Calculated properties

When C24H10F24N10Ir2 (P-1) is calculated with DFT (LDA), the calculated minimum direct band gap is 2.800 eV.

We ran HSE12s on KTlO (C2/m) (+0.8% uniaxial strain along [100]) and found that its calculated minimum direct band gap is 2.572 eV.